Crystal	Space group	Case	Theory	Remark	Result
reaction Co(tmeda)Cl2* + H* → Co(tmeda)Cl* + HCl* on Co/Si-terminated CoSi2(110)	-	tmeda: tetramethylethylenediamine	harmonic transition-state theory on r2SCAN+rVV10//rev-vdW-DF2	the same calculation in rev-vdW-DF2 missed its lab check on barriers; the path's real top is probably higher; probably too high; only an estimate, as no saddle converged	log10 of the forward reaction rate per site in s⁻¹ at unit coverages and 200 °C 7.5; log10 of the forward reaction rate per site in s⁻¹ at unit coverages and 300 °C 9.0; log10 of the forward reaction rate per site in s⁻¹ at unit coverages and 400 °C 10.1; log10 of the reverse rate constant in s⁻¹ at 300 °C, per site at unit coverages 12.9
a-InGaO (In:Ga = 1:5)	-	O atom (bonded to 1 In and 3 Ga at 1.90 to 2.26 Å), defect-free, melt-quenched sample 7	r2SCAN with semicore states	such values missed their lab check; a learned potential made the glass; the sign means little, as η is near 1	¹⁷O quadrupolar coupling constant C_Q -2.49 MHz
beta-silicon nitride	P63/m	Al_Si–Al_Si pair, charge -1, spin 1/2, about Cs symmetry, nucleus: Si with 4 N at 1.69 to 1.75 Å, 4.32 Å from the atom with the most spin, mean of 2 alike	PBEsol on HSE06 geometries	-	Voronoi atomic spin population ρ 0.000 electrons
dissociation step *OCCH2CC(O)O → *CH2CC(O)O + *CO on the (100) facet of Ir	-	-	r2SCAN+rVV10//rev-vdW-DF2	not checked against measurements	reaction energy for separately adsorbed reactants and products -0.94 eV
aminated m-HfO2(001) (3.8 μ-NH2 nm⁻², 3.8 μ-OH nm⁻²)	-	F atom (in F5Mo; bonded to Mo; F-Mo 1.88 Å; one of 4 alike) of reacted MoF6 (split into F5Mo (on O) and F (on Hf)), coverage = 0.95/nm2	r2SCAN ΔSCF on r2SCAN+rVV10 geometries	not checked against measurements; the surface is metastable, as it has a lower form; other products may be lower	F 1s BE shift (reference: F attached to Mo in MoF6 vapor) -3.75 eV; initial-state contribution to the fluorine 1s chemical shift from fluorine bonded to molybdenum in MoF6 vapour -2.53 eV; screening contribution to the F 1s binding energy shift with respect to F bound to Mo in gaseous MoF6 -1.22 eV
amorphous In-Zn oxide (In:Zn = 2:1)	-	O atom (of a hydroxyl; neighbours Zn at 2.02 Å (which has 4 O), Zn at 2.09 Å (4 O), In at 2.33 Å (6 O); H at 0.967 Å; 0.97 Å from the defect) at interstitial H (charge +1; as a hydroxyl; nearest metals Zn at 2.4 Å, Zn at 2.5 Å, Zn at 2.5 Å, In at 2.8 Å and Zn at 2.9 Å)	LAK ΔSCF on r2SCAN geometries	a learned potential made the glass; without the cell's charged background, about 0.2 eV higher per unit of positive charge	core-electron binding energy shift ΔCEBE of O 1s from the O mean in the defect-free film 2.20 eV
pristine monoclinic ZrO2(-111)	-	recoil ejection of Zr from the surface, kick along the outward normal to the Zr atom, which has 6 Zr-O bonds to the surface and lies 0.90 Å below the highest atom, 1.33 nm² cell at 0 K, one trajectory after a recoil of 18.23 eV, the departing fragment being the kicked atoms with any ligands that hung on them, less any that have broken away	r2SCAN molecular dynamics	-	fragment rise at 8.68 fs 0.53 Å; fragment rise at 18.25 fs 1.06 Å; fragment rise at 27.19 fs 1.51 Å; fragment rise at 39.89 fs 2.04 Å; fragment rise at 55.11 fs 2.53 Å; fragment rise at 77.9 fs 3.01 Å
H2O adsorbed on Rh(111) precovered with 11.9 F per nm²	-	1.01 nm² cell	optB88-vdW//rev-vdW-DF2	the same calculation in rev-vdW-DF2 missed its lab check on clean surfaces	surface binding energy of the adsorbate, Eb (negative if bound) -1.52 eV; ΔE_ads relative to the clean surface (positive = weaker adsorption) -1.00 eV
sapphire (alumina)	-	Y_Al–C_Al pair, charge +2, C1 symmetry, local vibrational mode: the highest of 3	r²SCAN	-	fraction of the mode's kinetic energy localized on the defect's C atom 0.75; proportion of the vibrational mode's kinetic energy carried by an O neighbour 1.29 Å away from the C of the defect (greater share of 2 such neighbours) 0.13; KE(O)/KE(mode) for O at 1.29 Å from defect C (lower ratio of 2 such atoms) 0.10; inclination to the c axis of the motion of the carbon atom in the defect 89 °
bare Ru(0001) surface	-	band of the C-H stretch of CH3 bonded to C (the lower in wavenumber of 2 such; 2 modes per cell) at the reacting site after the step SiH3(NiPr2) → SiH3* + NiPr2*, cell area 1.0 nm²	r2SCAN+rVV10	not checked against measurements; the product may have lower forms	absolute IR intensity A per cell (E-field perpendicular to the surface) 13 km/mol
bare tetragonal SrTiO3(001), TiO2-ended	-	ordered monolayer of the amine C10H6F17N (R-NH2 → RNH2*, R = 1H,1H,2H,2H-perfluorodecyl)	optB88-vdW on rev-vdW-DF2 geometries	this kind of calculation missed its lab check	surface coverage that minimizes the energy per molecule (out of 1.65, 2.2 and 3.3) 1.65 molecules/nm²
Pt(111) with adsorbed cyclo-CH2CH2CH2CH2CH	-	-	rev-vdW-DF2	-	shortest interfacial C–Pt bond, adsorbate C to surface Pt 2.12 Å; longest intra-adsorbate C-C bond length 1.55 Å